Simulation summary

| Compound | Symmetry | Case | Functional | Remark | Total energy with respect to the ferromagnetically initialised solution [meV per Fe atom] |
|---|---|---|---|---|---|
| siderite (FeCO3) | R-3c | spin-restricted | LDA+U | doubtful: it includes the strain energy of another functional's geometry | 507.5 |
| Zr2Fe3Ge | P63/mmc | spin-restricted | r2SCAN meta-GGA | doubtful: it includes the strain energy of another functional's geometry | 659.8 |
| B27 FeB | - | ↑↓↑↓ spin stacking of (010) planes | DFT-LDA | doubtful: it includes the strain energy of another functional's geometry | 63.05 |
| NaFeF3 | Cmcm | spin-restricted | DFT (PBE) | doubtful: it includes the strain energy of another functional's geometry | 1342 |